Calculated properties

- missing O atom with H added, near the boundary of amorphous Al2O3 on amorphous In3GaZn2O8, in the amorphous In3GaZn2O8, 2.6 Å away from interface 1: HSE06 hybrid DFT (remark: one site in one model; one charge is only metastable; the glass itself may hold the carrier; the passivant doesn't stay bonded at the defect; includes a wider rearrangement of the stack; its depth differs with its charge; this method missed its lab check) transition level above valence band of amorphous In3GaZn2O8 (+3/+1) 2.36 eV
- Ag_i near the a-HfO2/a-In3GaZn2O8 interface, 0.5 Å into the amorphous In3GaZn2O8 from interface 2, bonded to 4 O at charge +3, bonded to 3 O + 1 Zn at charge +1: TASK (remark: one site in one model; one charge is only metastable; the glass itself may hold the carrier; includes a wider rearrangement of the stack; the same calculation in HSE06 missed its lab check) transition level above valence band of amorphous In3GaZn2O8 (+3/+2) -0.02 eV